Within LAK with a full core hole on r2SCAN geometries, an O atom (neighbours Ga at 1.82 Å (which has 4 O), Zn at 1.89 Å (3 O), In at 2.23 Å (6 O); 2.67 Å from the defect) at an O vacancy (charge 0; the missing O was bonded to 1 Ga and 2 Zn; nearest metals Zn at 1.5 Å, Ga at 1.7 Å, Zn at 1.9 Å, Zn at 3.2 Å and Zn at 3.5 Å) in melt-quenched amorphous InGaZnO4 (quench rate 3 K/ps) (remark: such values missed their lab check; a learned potential made the glass) is found to have a defect-induced shift of the same atom's O K-edge onset of -0.25 eV and an O K-edge XAS centroid shift vs. the same atom in the defect-free structure of -0.06 eV.